Computed values

monoclinic In2CrF6 (C2/m, No. 12) by r2SCAN+U+rVV10 → unsigned quadrupole coupling constant (QCC) of Cr 1.71 MHz, highest pure quadrupole resonance frequency of chromium 0.911 MHz
rhombohedral Rh3Zn2Ge2 (R-3m, No. 166) by r2SCAN meta-GGA → unsigned quadrupole coupling constant (QCC) of Ge 53.1 MHz, highest pure quadrupole resonance frequency of germanium 8.85 MHz
double perovskite Ca2MnReO6 by r2SCAN+U → unsigned quadrupole coupling constant (QCC) of Mn 24.8 MHz, highest pure quadrupole resonance frequency of manganese 7.15 MHz, zz component of the Re electric-field-gradient tensor in its principal axis system 12.6 ×10²¹ V/m², (V_xx − V_yy)/V_zz at the Re site 0.44, unsigned quadrupole coupling constant (QCC) of Re 591 MHz, highest pure quadrupole resonance frequency of rhenium 171 MHz
rhombohedral Sr3MgPdO6 (R-3c, No. 167) by r2SCAN meta-GGA → unsigned quadrupole coupling constant (QCC) of Mg 6.03 MHz, highest pure quadrupole resonance frequency of magnesium 1.81 MHz, zz component of the O electric-field-gradient tensor in its principal axis system 11.3 ×10²¹ V/m², (V_xx − V_yy)/V_zz at the O site 0.13, unsigned quadrupole coupling constant (QCC) of O 6.98 MHz, highest pure quadrupole resonance frequency of oxygen 2.09 MHz
orthorhombic ScZrCu10 (Pmmm, No. 47) by r2SCAN meta-GGA → unsigned quadrupole coupling constant (QCC) of Zr 27.9 MHz, highest pure quadrupole resonance frequency of zirconium 8.35 MHz
tetragonal MgAu2Sb (P4/mmm, No. 123) by r2SCAN meta-GGA → unsigned quadrupole coupling constant (QCC) of Sb 382 MHz, highest pure quadrupole resonance frequency of antimony 115 MHz
rhombohedral Ta2Cr3Ga (R-3m, No. 166) by r2SCAN meta-GGA → unsigned quadrupole coupling constant (QCC) of Cr 14.5 MHz, highest pure quadrupole resonance frequency of chromium 7.37 MHz, zz component of the Ga electric-field-gradient tensor in its principal axis system -5.88 ×10²¹ V/m², (V_xx − V_yy)/V_zz at the Ga site 0.00, unsigned quadrupole coupling constant (QCC) of Ga 24.3 MHz, highest pure quadrupole resonance frequency of gallium 12.2 MHz
monoclinic Ti4PdBi (C2/m, No. 12) by r2SCAN meta-GGA → unsigned quadrupole coupling constant (QCC) of Bi 31.2 MHz, highest pure quadrupole resonance frequency of bismuth 5.05 MHz
C4H7BrINS2 (Cc) by r2SCAN+rVV10 → unsigned quadrupole coupling constant (QCC) of I 2500 MHz, highest pure quadrupole resonance frequency of iodine 750 MHz, zz component of the Br electric-field-gradient tensor in its principal axis system 40.8 ×10²¹ V/m², (V_xx − V_yy)/V_zz at the Br site 0.07, unsigned quadrupole coupling constant (QCC) of Br 305 MHz, highest pure quadrupole resonance frequency of bromine 153 MHz
monoclinic Sr8Ga2Ge (C2/m, No. 12) by r2SCAN meta-GGA → unsigned quadrupole coupling constant (QCC) of Ge 18.4 MHz, highest pure quadrupole resonance frequency of germanium 3.07 MHz
Sc2BiN (P4/nmm) by r2SCAN meta-GGA → unsigned quadrupole coupling constant (QCC) of N 0.578 MHz, highest pure quadrupole resonance frequency of nitrogen 0.434 MHz
orthorhombic BaLa2VN4 (Cmcm, No. 63) by r2SCAN meta-GGA → unsigned quadrupole coupling constant (QCC) of La 17.5 MHz, highest pure quadrupole resonance frequency of lanthanum 3.47 MHz, zz component of the V electric-field-gradient tensor in its principal axis system -5.23 ×10²¹ V/m², (V_xx − V_yy)/V_zz at the V site 0.68, unsigned quadrupole coupling constant (QCC) of V 6.57 MHz, highest pure quadrupole resonance frequency of vanadium 1.34 MHz
trigonal SrGeSeO6 (P-31c, No. 163) by r2SCAN meta-GGA → unsigned quadrupole coupling constant (QCC) of O 8.58 MHz, highest pure quadrupole resonance frequency of oxygen 2.41 MHz
SrLaMnN4 (P21/m) by r2SCAN meta-GGA → unsigned quadrupole coupling constant (QCC) of La 59.4 MHz, highest pure quadrupole resonance frequency of lanthanum 11.8 MHz, zz component of the Mn electric-field-gradient tensor in its principal axis system -2.33 ×10²¹ V/m², (V_xx − V_yy)/V_zz at the Mn site 0.01, unsigned quadrupole coupling constant (QCC) of Mn 18.6 MHz, highest pure quadrupole resonance frequency of manganese 5.57 MHz
KBiCdBr6 (P-31c) by r2SCAN+rVV10 → unsigned quadrupole coupling constant (QCC) of Br 146 MHz, highest pure quadrupole resonance frequency of bromine 78.2 MHz
orthorhombic Hf2Zn2Ga (Cmmm, No. 65) by r2SCAN meta-GGA → unsigned quadrupole coupling constant (QCC) of Zn 9.61 MHz, highest pure quadrupole resonance frequency of zinc 2.55 MHz, zz component of the Ga electric-field-gradient tensor in its principal axis system -6.06 ×10²¹ V/m², (V_xx − V_yy)/V_zz at the Ga site 0.99, unsigned quadrupole coupling constant (QCC) of Ga 25.0 MHz, highest pure quadrupole resonance frequency of gallium 14.4 MHz